Within r2SCAN, Sc2AsSb (C2/m) is found to have a volume per atom of 22.9 Å³/atom. the PbCoO6At(11-20) surface (P312, No. 149) (7.8 Å thick film) was studied in HSE06, where its conduction band minimum below the vacuum level equals 6.01 eV. Within HSE12, the Al2CuAu4Mg(10-10) surface (R-3m, No. 166) (6.4 Å thick film) (remark: doubtful: the cells may differ in a second way, such as a distortion that only some of them made, so their differences needn't come from the stated change) is found to have a density of states within about 0.2 eV of the Fermi energy of 0.234 states/eV per atom. The neutral V(Sn) defect (site 2 of 2) in Sn2Cu4AgPd (Pm, No. 6) (32-atom supercell, referenced to the pure elements) was studied in PBEsol, where its defect formation enthalpy ΔH_f equals 2.01 eV. Y2TeSe2 (C2/m, No. 12) was studied in r2SCAN, where its volume per atom equals 31.1 Å³/atom. the Mn4NbP2(001) surface (P42/mnm, No. 136) (5.4 Å thick film) was studied in r²SCAN+rVV10 (remark: doubtful: it includes the strain energy of another functional's geometry), where its surface energy γ equals 3.22 J/m2. Within r2SCAN, the RbCO2(010) surface (Pbam, No. 55) (16.9 Å thick film) is found to have a workfunction of 3.88 eV. the PbZrO4(110) surface (I41/a, No. 88) (3.7 Å thick film) was studied in r²SCAN+rVV10, where its conduction band minimum below the vacuum level equals 5.63 eV. Within DSH, the Hg(Cd) defect (site 2 of 2) in ZnCdMg2S4 (P3m1, No. 156) (substituted fraction x = 1/6) is found to have a computed widest DOS gap near the Fermi level E_F of 3.414 eV and a computed HOMO-LUMO gap of 3.414 eV. Within mBEEF, the neutral V(In) defect (site 4 of 6) in In3NP2 (P3m1, No. 156) (36-atom supercell, referenced to the pure elements) (remark: doubtful: it includes the strain energy of another functional's geometry) is found to have a defect formation enthalpy ΔH_f of 4.09 eV. The neutral Vac(Sc) defect in V3ScB8 (P6/mmm, No. 191) (48-atom supercell, referenced to the pure elements) was studied in PET-OMAD-S (machine-learned potential), where its defect formation enthalpy ΔH_f equals 4.36 eV. Within GW (G0W0@r²SCAN), the La(Y) defect in RhYH6 (R-3m, No. 166) (substituted fraction x = 1/8) is found to have a computed widest DOS gap near the Fermi level E_F of 2.623 eV and a computed HOMO-LUMO gap of 2.623 eV. Within LDA, the neutral V(Al) defect (site 2 of 4) in Al7Ni5Rh2 (P2/m, No. 10) (28-atom simulation cell) is found to have a density of states within about 0.4 eV of the Fermi energy of 0.465 states/eV per atom. The (010) surface of HfPtSi (P21/m) (3.9 Å film) was studied in PBEsol, where its computed band gap equals 0.00 eV. The Cu(Pt) defect (next to 2 Mo, 6 Ni and 4 Pt) in Ni5Pt6Mo (Cmmm, No. 65) (substituted fraction x = 1/18) was studied in PBEsol, where its density of states within about 0.4 eV of the Fermi energy equals 1.199 states/eV per atom, its degree of spin polarisation around E_F equals -19.11 % and its largest local spin magnetic moment μ_spin equals 0.456 Bohr magnetons. the ZnHgMgS3(010) surface (Imm2, No. 44) (8.0 Å thick film) was studied in HSE06, where its conduction band minimum below the vacuum level equals 3.84 eV. The Au(Pd) defect (site 1 of 4) in Ag2Pd9Mo (P4/mmm, No. 123) (substituted fraction x = 1/18) was studied in HSE06, where its density of states within about 0.4 eV of the Fermi energy equals 0.597 states/eV per atom. A sheet of ZrBrCl (R3m) (1 layer) was studied in LDA (remark: doubtful), where its ionization energy equals 4.26 eV. S substituting for N in HgCoC4N4Se4 (P1) (1 in 8) was studied in PBEsol (remark: doubtful: the cell isn't fully relaxed), where its cell spin magnetic moment equals 5 Bohr magnetons and its largest local spin magnetic moment μ_spin equals 2.243 Bohr magnetons. the Cr2La3N6(101) surface (I4/mmm, No. 139) (7.5 Å thick film) was studied in HSE06 (remark: doubtful), where its largest local spin magnetic moment μ_spin equals 1.782 Bohr magnetons. In substituting for Zn in La2Zn2AsSbO2 (P4mm) (1 in 8) was studied in r²SCAN+rVV10+SOC, where its computed HOMO-LUMO gap equals 0.000 eV. The B(C) defect (next to 6 Hf) in ZrHf2C2N (P3m1, No. 156) (dopant: B, 5.56%) was studied in PBEsol, where its density of states within about 0.4 eV of the Fermi energy equals 0.174 states/eV per atom. The Pb(La) defect in hexagonal lanthana (substituted fraction x = 1/18) was studied in r2SCAN, where its cell spin magnetic moment equals 1 Bohr magnetons and its largest local spin magnetic moment μ_spin equals 0.152 Bohr magnetons. Within SOGGA, the RuYSb2(101) surface (P4/nmm, No. 129) (11.8 Å thick film) is found to have a density of states within about 0.2 eV of the Fermi energy of 0.447 states/eV per atom.